Calculated properties

compound; symmetry; case; method; remark; result
Mn2Fe2Ni3; I4mm, no. 107; -; MACE-MPA-0 (machine-learned potential); -; "Hill shear modulus 89.76 GPa; aggregate Young's modulus Y (VRH) 219.2 GPa; C11 263.1 GPa; C12 25.70 GPa; C13 92.17 GPa; C33 237.5 GPa"
Ru3CoNi2Al6; I4/mmm, no. 139; neutral Al on the Ru site (site 2 of 2), 24-atom cell, chemical potentials of the pure elements; LAK; doubtful: it includes the strain energy of another functional's geometry; defect formation enthalpy ΔHf 2.29 eV
MgZn6O7; Cm, no. 8; -; r²SCAN; -; "unit-cell edge length a 14.01 Å; length of lattice vector b 3.225 Å; unit-cell parameter c 7.882 Å"
Rh6CuAl5; C2/m, no. 12; -; DFT-LDA; -; density of states within about 0.4 eV of the Fermi energy 0.282 states/eV per atom
AuCu4Sn3; Pmm2; Zn substituting for Au, 1 in 4; r²SCAN; -; substitution energy E_sub 0.00 eV
MgAg2GeS4; Pmn2_1, no. 31; -; optB88-vdW; -; "calculated maximum gap around the Fermi energy 1.099 eV; calculated gap between the highest occupied and lowest unoccupied levels 1.099 eV"
Ca2Ir4NiP3; P-4m2; Mn substituting for Ir (site 3 of 3), 1 in 12; r²SCAN; -; "density of states within about 0.4 eV of the Fermi energy 0.480 states/eV per atom; spin polarization near EF 1.66 %; cell spin magnetic moment 3.537 μ_B; maximum site-projected spin moment 3.129 μ_B"
M'-type yttrium orthotantalate; -; Sn at the Ta position, 1/4 substitution; r2SCAN+D3(BJ)-ATM; -; "cell spin magnetic moment 1 μ_B; maximum site-projected spin moment 0.284 μ_B"
LuPt2Si2; P4/nmm, no. 129; -; GAM; -; density of states within about 0.4 eV of the Fermi energy 0.455 states/eV per atom
Na2SVO4F3; P-1; neutral H interstitial, 44-atom cell; r²SCAN; -; "cell spin magnetic moment 9 μ_B; maximum site-projected spin moment 1.863 μ_B"
Sr3TaNbO8; R3m, no. 160; -; SevenNet-0 (machine-learned potential); -; volume per atom 16.4 Å³/atom
ScZrZn3; Cmcm, no. 63; (001) surface plane, film 8.5 angstroms in thickness; GGA-PBEsol; -; density of states within about 0.2 eV of the Fermi energy 1.311 states/eV per atom
Cd2ZnSSe2; P3m1, no. 156; (11-20) surface plane, film 6.2 angstroms in thickness; GGA-PBEsol; -; surface energy 0.40 J/m2
La4Zn3Ga; R-3m, no. 166; -; HSE12s; -; density of states within about 0.4 eV of the Fermi energy 0.819 states/eV per atom
ordered AlP0.5As0.5; P-4m2, no. 115; neutral P-site vacancy, 32 atoms per supercell; r²SCAN; -; "cell spin magnetic moment 0.999 μ_B; maximum site-projected spin moment 0.047 μ_B"
Li2AgTlCl6; R3, no. 146; Ti at the Tl position, 1/4 substitution; r²SCAN; -; substitution energy E_sub -3.95 eV